First-principles data

crystal & symmetry & system & theory & non-dissociative H₂O adsorption energy with the r2SCAN functional [eV] \\
\hline
Y2Cu2Zn & Immm & (011) surface & r2SCAN & -0.95 \\
manganese boride (Mn₃B) & Cmcm & (130) facet & r2SCAN & -0.60 \\
Bi4InS7 & Cm & (001) surface & r2SCAN & -0.42 \\
alpha-Ta & - & (211) facet & r2SCAN & -0.94 \\
hafnium tantalum carbide (HfTaC₂) & R-3m & (10-14) facet & r2SCAN & -0.77 \\
barium indium germanide (Ba₂In₇Ge) & P-4m2 & (112) facet & r2SCAN & -0.66 \\
Ag₅Zn₈ intermetallic & I-43m & (110) facet & r2SCAN & -0.28 \\
Hf₂SnC MAX phase & - & (0001) facet & r2SCAN & -0.85 \\
Zr₅BN₄ & I4/m & (001) facet & r2SCAN & -0.76 \\
Sc2Ti2N3 & C2/m & (31-1) surface & r2SCAN & -0.69 \\
TiNiSi-type LaPdSn & - & (101) facet & r2SCAN & -0.96 \\
hafnium palladium silicide (HfPd₅Si) & P4/mmm & (112) facet & r2SCAN & -1.03 \\
Pt₆AlSn intermetallic & P4/mmm & (112) facet & r2SCAN & -0.63 \\
CsCl-type AgZn & - & (110) facet & r2SCAN & -0.23 \\
chromium cobalt arsenide (CrCoAs) & P-62m & (11-21) facet & r2SCAN & -0.74 \\
Sc₄CoRu₃ intermetallic & I4/mmm & (100) facet & r2SCAN & -0.94 \\
TiTaSi & Fmmm & (111) surface & r2SCAN & -1.12 \\
B2 CoGa & Pm-3m & (110) facet & r2SCAN & -0.33 \\
zirconium aluminum nitride (Zr₃AlN) & Cmcm & (130) facet & r2SCAN & -0.97 \\
Cu₃SbSe₄ & I-42m & (102) facet & r2SCAN & -0.45 \\
Ta3In & Pm-3n & (110) surface & r2SCAN & -1.20 \\
HfTi2AlN & Cmcm & (130) surface & r2SCAN & -0.93 \\
Ni₆GeSi & P4/mmm & (112) facet & r2SCAN & -0.45 \\
VMnB3 & Cmcm & (010) surface & r2SCAN & -0.46 \\